| compound | symmetry | system | theory | remark | result |
|---|---|---|---|---|---|
| O3 on partially silylated alpha-cristobalite SiO2(101) with 2.4 OSiMe3 and 2.4 OH per nm² | - | coverage 0.61 × 10¹⁴ cm⁻², molecular state | rev-vdW-DF2//r2SCAN+rVV10 | not checked against measurements; one of several forms of this termination; at best metastable, as a reacted form is lower in r2SCAN+rVV10 | binding energy to the surface (negative if bound) -0.33 eV |
| beta-Ga2O3 | C2/m | S on O's site next to interstitial O, charge 0, on the O site with 3 Ga at 1.84 to 1.94 Å, atom: O with 1 S at 1.55 Å and 2 Ga at 1.97 Å, part of the defect | DFT (r2SCAN) | - | ground-state q_Bader(O) -1.32 e |
| bond scission of adsorbed BNB that gives BN* and B* on ruthenium (0001) | - | - | RPBE//rev-vdW-DF2 | not checked against measurements | energy change of the surface reaction, each species adsorbed on its own 0.67 eV |
| bond scission of adsorbed CH2NH2 that gives CH2NH* and H* on molybdenum (110) | - | - | rev-vdW-DF2 | - | nitrogen-hydrogen distance in the activated complex (bond being broken) 1.33 Å; modulus of the imaginary harmonic frequency of the transition structure on a rigid slab 1290 cm-1; total net Bader charge of the adsorbed species in the TS geometry -0.63 e; zero-point vibrational energy correction to the forward reaction barrier -0.17 eV |
| monoclinic hafnium dioxide | P2_1/c | interstitial O neighboring interstitial O (O_i–O_i), charge +1, spin 1/2, about C1 symmetry, nucleus: O with 1 O at 1.37 Å and 3 Hf at 2.21 to 2.82 Å, part of the defect and with the most spin | r2SCAN on HSE06 geometries | in a test radical the isotropic part was over 25% off the all-electron value | ¹⁷O Fermi contact term -70.7 MHz; anisotropic part b of the ¹⁷O hyperfine interaction (A∥ = a_iso + 2b) -96.8 MHz |
| gaseous RuI(CO) | - | name: carbonyliodoruthenium | r2SCAN-D4//ωB97X-D3(BJ) | not checked against measurements; a ground state's spin is unsure; probably a little low, as the bonds to iodine come out too short | vertical electron affinity 2.45 eV |
| dissociation of adsorbed CH3NCH2 into CH3NCH* and H* on Al-terminated θ-CuAl2(001) | - | - | optB88-vdW//rev-vdW-DF2 | not checked against measurements | energy change of the surface reaction, each species adsorbed on its own 0.67 eV |
| amorphous InGaZnO4 generated with a cooling rate of 270 K/ps | - | In atom (with a share of the trapped electrons; neighbours O at 2.22, 2.32 and 2.52 Å; nearest metal Zn at 3.06 Å; 3.89 Å from the defect) at interstitial H (charge -1; as a hydroxyl; nearest metals Zn at 2.4 Å, Ga at 2.4 Å, Ga at 2.8 Å, Ga at 3.4 Å and Ga at 3.6 Å) | HSE06 on r2SCAN geometries | such values missed their lab check, which had only other elements; a learned potential made the glass; metals trap two of the electrons, and in HSE06 such forms are almost never as stable as charge +1; includes a lasting rearrangement of the glass | ¹¹⁵In C_Q -277 MHz; quadrupolar asymmetry parameter ηQ 0.51 |
| polar orthorhombic (Pca21) HfO2 with Mn on 9.38% of the cation sites and compensating vacancies on 4.69% of the O sites | - | zero stress, single Hf29Mn3O61 SQS cell, homogeneous polarization switching with polar and spacer layers interchanged | r2SCAN+rVV10 | this method missed its lab check; the polar phase is strongly distorted; real films switch at far lower fields | forward-switching intrinsic Ec, from the steepest gradient of the energy–polarization path 9.1 MV/cm; Ec,int from the path's maximum slope, backward direction 3.2 MV/cm |
| gaseous ZnMePh | - | name: methyl(phenyl)zinc | binary-encounter-Bethe (BEB) theory on Hartree-Fock orbitals with an ωB97M-V threshold | not checked against measurements | ionization rate constant Kiz for Maxwellian electrons at Te = 2 eV 7.1e-16 m³/s; ionization rate constant Kiz for Maxwellian electrons at Te = 3 eV 4.9e-15 m³/s; ionization rate constant Kiz for Maxwellian electrons at Te = 5 eV 2.8e-14 m³/s; ionization rate constant Kiz for Maxwellian electrons at Te = 10 eV 1.3e-13 m³/s |
| bimolecular gas-phase insertion step SiH2 + WF6 → W(SiH2F)F5 | - | - | r2SCAN-D4//ωB97X-D3(BJ) | the same calculation in ωB97M-V missed its lab check on activation energies | ΔH‡(298 K) relative to separated reactants on the singlet surface -4.5 kJ mol⁻¹ |
| HfZrO4 | P21 | W on Hf's site, an ordered alloy | hybrid DFT (HSE06) | - | highest stable charge state 2 e; lowest stable net charge -4 e |
| glassy ZrO2 | - | one H2O molecule, energetically preferred site in one glass model, centered 1.54 Å from the nearest atom of the unperturbed network, closest approach H–O at 1.49 Å | r2SCAN+rVV10 | not checked against measurements; a learned potential made the glass; bonds of the glass change; for the intact gas, which may also react with the glass | ΔE_sol (free gas → dissolved state, negative if exothermic) -0.83 eV; ZPE correction to E_sol 0.11 eV |
| gas-phase reaction Zr(N(CH3)2)3Cp → Zr(CH3NCH2)(N(CH3)2)Cp + HN(CH3)2 | - | - | r2SCAN-D4//PBE0-D3(BJ) | the same calculation in ωB97M-V missed its lab check on main-group barriers; the saddle lies below the separated products | activation enthalpy at 298 K (one step) 116.7 kJ mol⁻¹ |
| a 5-atom Au cluster on Ta(110) | - | lowest form found, unreacted with the surface | DFT (PBEsol) | the same calculation in r2SCAN+rVV10 missed its lab check | −E_form per atom of the adsorbed cluster, relative to isolated adatoms (positive = stable) 0.02 eV; E_detach (one atom to an isolated adatom) 0.04 eV; excess energy per atom relative to the bulk metal -0.87 eV; energy released per atom on forming the adsorbed cluster from free gas-phase atoms (positive if exothermic) 4.60 eV; fragmentation energy into adsorbed clusters of 3 and 2 atoms 0.13 eV |
| ruthenium monoaluminide (RuAl) | Pm-3m | substitutional Pt on the Al site at the [001](110) unstable stacking fault | DFT (r2SCAN) | this method probably overstates the magnetism | local magnetic moment on Pt in the site adjacent to the fault plane 0.01 Bohr magnetons; magnetic moment of Pt far from the fault 0.00 Bohr magnetons |
| the gas-phase reaction Al(N(CH3)2)2(hfac) → Al(CH3NCH2)(hfac) + HN(CH3)2 | - | hfac: hexafluoroacetylacetonate | ωB97M-V//PBE0-D3(BJ) | not checked against measurements | reaction enthalpy at 298 K 296.7 kJ mol⁻¹ |
| polar orthorhombic (Pca21) ZrO2 with Ba on 3.12% of the cation sites and compensating vacancies on 1.56% of the O sites | - | (001) epitaxial film, biaxial strain of +2%, alloy modelled by one Zr31BaO63 SQS, spatially uniform switching where the spacer layers turn polar and the polar layers turn into spacers | r2SCAN+rVV10 | this method missed its lab check; real films switch at far lower fields | forward-switching intrinsic Ec, from the steepest gradient of the energy–polarization path 15.1 MV/cm; Ec,int from the path's maximum slope, backward direction 11.7 MV/cm |
| an interstitial N2 molecule in amorphous In-Ga oxide (In:Ga = 1:1) | - | at a site beside a void where it rests at charge 0 as an N2 molecule, with N bonded to In at 2.50 Å, and N bonded to no metal, Fermi level at the conduction band minimum, against N2 gas | hybrid DFT (HSE06) | a learned potential made the glass; not checked against measurements; without dispersion; one site in one model | energy of formation for charge state 0 1.58 eV |
| amorphous Ga-Zn mixed oxide with a molar Ga-to-Zn ratio of 2:1 | - | O atom (bonded to 3 Ga and 1 Zn; to 2 Ga and 1 Zn without the defect; 3.16 Å from the defect) at an O vacancy holding one H (charge -1; as H on metal; the missing O was bonded to 2 Ga and 1 Zn; nearest metals Ga at 1.4 Å, Zn at 1.5 Å, Ga at 2.1 Å, Zn at 3.1 Å and Ga at 3.3 Å) | LAK on r2SCAN geometries | such values missed their lab check; a learned potential made the glass; metals trap two of the electrons, and in HSE06 such forms are almost never as stable as charge +1 | oxygen-17 quadrupolar coupling C_Q 1.51 MHz |
| Ga dangling bond (backed by two As and one O) with added Cl near the interface of Al2O3 on cation-terminated In0.5Ga0.5As(001) | - | interface 1 (cation-terminated upper (001) face of In0.5Ga0.5As under Al2O3), 0.4 Å into In0.5Ga0.5As | hybrid DFT (HSE06) | one site in one model; the site was built around H, so may be tight; a lower structure may be missing; not checked against measurements | defect passivation energy with a reservoir of Cl2 molecules and a mid-gap Fermi level in In0.5Ga0.5As (negative for an exothermic reaction) -2.01 eV; passivation reaction energy (negative if exothermic) from HCl, releasing 1/2 H2 (Fermi level at mid-gap of In0.5Ga0.5As) -1.03 eV |
| tetragonal (P4mm) BaTiO3(001) sandwiched between short-circuited Pt(001) electrodes | - | 9 cation planes thick, ending in BaO, fcc Pt strained to fit the film, abrupt single-domain model | r2SCAN+rVV10 | not checked against measurements | mean out-of-plane polar cation–anion off-centring in the bulk material 0.14 Å |
| single Ga-for-Al substitution in the uppermost atomic plane of Al(111) | - | - | RPBE on rescaled rev-vdW-DF2 geometries | the same calculation in rev-vdW-DF2 missed its lab check on pure metals | substitutional impurity formation energy (μ_Ga set by gaseous GaH3 minus 3/2 H2, μ_Al by bulk solid Al) -1.31 eV; segregation energy ΔE_seg referenced to a like site 4.7 Å beneath the surface (negative values favour this site) -0.26 eV |
| the gas-phase ion-pair formation e⁻ + GeMe3(NH2) → GeMe2(NH2)⁺ + CH3⁻ + e⁻ | - | - | PBE0-D3(BJ)//ωB97X-D3(BJ) | not checked against measurements | Eth (thermochemical, 0 K) 9.25 eV |
| SiHOH on Si-terminated tetragonal WSi2(112) | - | - | r2SCAN+rVV10//rev-vdW-DF2 | the same calculation in rev-vdW-DF2 missed its lab check | ΔE_form with H2O, SiH4 and H2 gases as the energy reference -1.55 eV |
| amorphous In-Ga-Zn oxide (In:Ga:Zn = 4:1:1) | - | O atom (bonded to 3 In and 1 Zn at 2.08 to 2.22 Å), defect-free, quenched sample 3 | HSE06 on r2SCAN geometries | such values missed their lab check; a learned potential made the glass | oxygen-17 quadrupolar coupling C_Q -2.73 MHz |
| zinc-blende SiGe | F-43m | interstitial Ge (Ge_i), ordered-alloy cell, N↑ − N↓ equivalent to 0 μB with defect charge +2 and 1 μB with defect charge +1 | DD-r2SCAN | one charge is never the lowest (negative U); such values missed their lab check | Franck–Condon relaxation energy in charge state +2 after a vertical transition from charge state +1 0.10 eV; Huang–Rhys factor S for relaxation in charge state +2 from the geometry of charge state +1 6.3; effective phonon energy ħΩ in charge state +2, along the +2/+1 configuration coordinate 16 meV; Franck–Condon relaxation energy in charge state +1 after a vertical transition from charge state +2 0.08 eV; Huang–Rhys factor S for relaxation in charge state +1 from the geometry of charge state +2 5.5; effective phonon energy ħΩ in charge state +1, along the +2/+1 configuration coordinate 15 meV |
| Al2O3 (amorphous, 7.2 surface OH per nm²) | - | surface O atom (bonded to 3 Al; 3.3 Å below the adsorbate-free surface's top heavy atom) beside reacted Ta(NMe2)5 (turned into C10H31N5Ta (with H from the slab, on O)), θ = 0.45 nm⁻² | r2SCAN ΔSCF on r2SCAN+rVV10 geometries | its lab check passed, but had no case like this; one small patch, and a learned potential made the glass; the surface is metastable, as it has a lower form; other products may be lower | oxygen 1s ionisation energy referred to the adsorbate-free surface's vacuum level after calibration against a single measured line 536.61 eV; O 1s core-level shift with respect to the substrate line 0.58 eV; O 1s XPS shift due to initial-state effects, measured from the substrate's own peak 0.62 eV; O 1s core-level shift from the substrate line (final-state part only) -0.04 eV |
| β-trisilicon tetranitride | P6_3/m | substitutional Fe on the Si site (Fe_Si), charge +1, spin 5/2, about Cs symmetry, nucleus: N with 2 Si at 1.74 Å and 1 Fe at 1.85 Å, 1.85 Å from the atom with the most spin | r2SCAN on HSE06 geometries | a state with opposed spins is lower; not HSE06's ground state | ¹⁴N nuclear quadrupole coupling constant 2.04 MHz; ∫(ρ↑ − ρ↓) dV over the atom's Voronoi cell 0.018 electrons |
| asymmetric Σ3 (22-1)//(001) tilt boundary about [1-10] in BCC W | - | - | RPBE | not checked against measurements | work of separation of the interface 5.57 J m⁻² |
| amorphous indium gallium zinc oxide with an atomic ratio of In:Ga:Zn = 2:3:1 | - | O atom (bonded to 3 Ga; 2.36 Å from the defect) at an O vacancy (charge 0; the missing O was bonded to 1 In and 3 Ga; nearest metals In at 1.8 Å, Ga at 2.0 Å, Ga at 2.3 Å, Ga at 2.3 Å and Zn at 3.5 Å) | DFT (r2SCAN) | such values missed their lab check; a learned potential made the glass | oxygen-17 quadrupolar coupling C_Q 6.01 MHz; quadrupolar asymmetry parameter ηQ 0.43 |
| bare buckled-dimer Si(100)-p(2×2) surface | - | band of the antisymmetric C-H stretch of CH3 bonded to N (the lower in wavenumber of 2 such; one mode per cell) at the reacting site after the step Hf(NEtMe)4 → Hf(NEtMe)3* + NEtMe*, 1.2 nm² per periodic cell | DFT (PBEsol) | the product may have lower forms | average length of the stretching bonds 1.112 Å |